With HSE, we obtain for rhombohedral Pb3ZnSe3Te (space group R3m) a calculated density of 7.547 g/cm^3, an average nearest-neighbor distance ⟨dNN⟩ of 2.858 Å, an a-axis lattice constant of 4.240 Å, a c of 44.58 Å and an average nearest-neighbor distance at the 6-coordinate Zn site of 2.886 Å.
Calculations on tetragonal Ba2HfS2Te2 (space group I4/mmm) with r²SCAN yield a calculated density of 5.835 g/cm^3, an average nearest-neighbor distance ⟨dNN⟩ of 2.878 Å, an a-axis lattice constant of 5.010 Å, a c of 17.52 Å and an average nearest-neighbor distance at the 4-coordinate Hf site of 2.505 Å.
Calculations on tetragonal BaAg2Br8 (barium silver bromide) (space group I422) with GGA-PBEsol yield a calculated density of 4.805 g/cm^3, an average nearest-neighbor distance ⟨dNN⟩ of 2.575 Å, an a-axis lattice constant of 7.606 Å and a mean first-shell distance at the Br site of 2.510 Å.
Calculations on tetragonal MgMoO4 (magnesium molybdenum oxide) (space group I41/a) with r²SCAN yield a calculated density of 4.677 g/cm^3, an average nearest-neighbor distance ⟨dNN⟩ of 1.851 Å, an a-axis lattice constant of 4.918 Å, a c of 10.82 Å and an average nearest-neighbor distance at the 8-coordinate Mg site of 2.260 Å.
Calculations on monoclinic LaSc2In3Te6 (lanthanum scandium indium telluride) (space group Cm) with r²SCAN yield a calculated density of 5.513 g/cm^3, an average nearest-neighbor distance ⟨dNN⟩ of 3.068 Å, an a-axis lattice constant of 7.553 Å, a b lattice parameter of 13.06 Å, a c of 8.560 Å and an angle β between the conventional lattice vectors a and c of 107.3 deg.
With GGA-PBEsol, we obtain for monoclinic Sn3S2BrCl (space group Cm) a calculated density of 4.241 g/cm^3, an average nearest-neighbor distance ⟨dNN⟩ of 2.727 Å, an a-axis lattice constant of 13.43 Å, a b lattice parameter of 4.083 Å and an average nearest-neighbor distance at the 6-coordinate Sn site of 2.926 Å.
Calculations on cubic TaRe intermetallic (space group Pm-3m) with r²SCAN yield a calculated density of 18.79 g/cm^3, an average nearest-neighbor distance ⟨dNN⟩ of 2.762 Å, an a-axis lattice constant of 3.190 Å and an average nearest-neighbor distance at the 8-coordinate Re site of 2.762 Å.
With GGA-PBEsol, we obtain for monoclinic VAs4 (vanadium arsenide) (space group C2/c) a calculated density of 6.193 g/cm^3, an average nearest-neighbor distance ⟨dNN⟩ of 2.428 Å, an a-axis lattice constant of 5.632 Å, a b lattice parameter of 11.59 Å, a c of 6.129 Å and an angle β between the conventional lattice vectors a and c of 109.9 deg.